First-principles data

r²SCAN with half a core hole run on non-crystalline In-Zn oxide of metal composition In:Zn = 2:1, O atom (of those within 4 Å) whose 1s level changes most at an O vacancy (charge 0) (remark: such values missed their lab check; a learned potential made the glass; some sites may ionize in a larger cell; some sites aren't minima in HSE06; some sites include a lasting rearrangement of the glass) finished: centre of gravity of the oxygen K-edge absorption spectrum in the range 528–548 eV (broadened by 1 eV, calibrated to the experimental ZnO peak), mean for the 6 sites with 3 In and 1 Zn nearest neighbours = 538.23 eV, 5-site mean of the normalised first moment M_1/M_0 of the O K-edge XAS for absorbers bonded to 4 In (528–548 eV integration window, 1 eV broadening, calibrated against the measured ZnO peak) = 537.98 eV, mean shift of the O K-edge absorption onset relative to the same atom in the defect-free structure (23 sites) = -0.39 eV, minimum signed shift among 23 sites of the O K-edge NEXAFS onset from that of the same atom in the defect-free cell = -1.37 eV, ΔE_onset (O K-edge XAS, same atom with defect minus without, max over 23 sites) = 0.54 eV, 1σ spread in the O K-edge onset shift across 23 sites = 0.45 eV
r²SCAN with half a core hole run on amorphous In-Ga-Zn oxide (In:Ga:Zn = 4:2:3), O atom (of those within 4 Å) whose 1s level changes most at an O vacancy (charge 0) (remark: such values missed their lab check; a learned potential made the glass; some sites may ionize in a larger cell; some sites include a lasting rearrangement of the glass) finished: centre of gravity of the oxygen K-edge absorption spectrum in the range 528–548 eV (broadened by 1 eV, calibrated to the experimental ZnO peak), mean for the 4 sites with 3 In and 1 Zn nearest neighbours = 538.24 eV, centroid of the O K-edge X-ray absorption spectrum between 528 and 548 eV, broadened by 1 eV, aligned to the experimental peak of ZnO and averaged over the 4 sites where O is coordinated by 1 In, 1 Ga and 1 Zn = 538.98 eV, mean shift of the O K-edge absorption onset relative to the same atom in the defect-free structure (23 sites) = -0.38 eV, minimum signed shift among 23 sites of the O K-edge NEXAFS onset from that of the same atom in the defect-free cell = -1.08 eV, ΔE_onset (O K-edge XAS, same atom with defect minus without, max over 23 sites) = 0.11 eV, 1σ spread in the O K-edge onset shift across 23 sites = 0.29 eV
LAK with a full core hole on r²SCAN geometries run on amorphous In2O3, O atom (of those within 4 Å) whose 1s level changes most at an O vacancy (charge 0) (remark: such values missed their lab check; a learned potential made the glass; most sites may ionize in a larger cell; some sites aren't minima in HSE06; some sites include a lasting rearrangement of the glass) finished: centre of gravity of the oxygen K-edge absorption spectrum over 528–548 eV, with 1 eV broadening and calibration to the measured peak of ZnO, averaged across 21 sites = 538.14 eV, centre of gravity of the oxygen K-edge X-ray absorption from 528 to 548 eV, with 1 eV broadening and the energy scale set by the measured ZnO peak, smallest of 21 site values = 537.61 eV, highest O K-edge XAS centroid among 21 sites (528–548 eV window, 1 eV broadening, aligned to the experimental peak of ZnO) = 538.62 eV, O K-edge NEXAFS centroid variability between sites (1 SD, n = 21) = 0.25 eV, 8-site mean of the normalised first moment M_1/M_0 of the O K-edge XAS for absorbers bonded to 3 In (528–548 eV integration window, 1 eV broadening, calibrated against the measured ZnO peak) = 538.18 eV, 13-site mean of the normalised first moment M_1/M_0 of the O K-edge XAS for absorbers bonded to 4 In (528–548 eV integration window, 1 eV broadening, calibrated against the measured ZnO peak) = 538.11 eV
LAK with a full core hole on r²SCAN geometries run on non-crystalline In-Zn oxide of metal composition In:Zn = 1:3, random O atom, defect-free (remark: such values missed their lab check; a learned potential made the glass) finished: centre of gravity of the oxygen K-edge absorption spectrum in the range 528–548 eV (broadened by 1 eV, calibrated to the experimental ZnO peak), mean for the 13 sites with 2 In and 2 Zn nearest neighbours = 538.33 eV, centre of gravity of the oxygen K-edge absorption spectrum in the range 528–548 eV (broadened by 1 eV, calibrated to the experimental ZnO peak), mean for the 4 sites with 3 In and 1 Zn nearest neighbours = 538.32 eV, centre of gravity of the oxygen K-edge absorption spectrum in the range 528–548 eV (broadened by 1 eV, calibrated to the experimental ZnO peak), mean for the 22 sites with 1 In and 3 Zn nearest neighbours = 538.50 eV, 9-site mean of the normalised first moment M_1/M_0 of the O K-edge XAS for absorbers bonded to 4 Zn (528–548 eV integration window, 1 eV broadening, calibrated against the measured ZnO peak) = 538.61 eV